Calculated properties

TASK run on near-interface C_Si defect in SiO₂/4H-SiC(11̄00), depth 0.3 Å on the 4H-SiC side of interface 2, 3C+1O coordination (remark: one site in one model; shallow levels aren't counted; includes a wider rearrangement of the stack) finished: thermodynamically stable charge state with EF at the 4H-SiC valence band maximum = 2 e, stable defect charge in the n-type limit (EF = E_CBM) of 4H-SiC = -1 e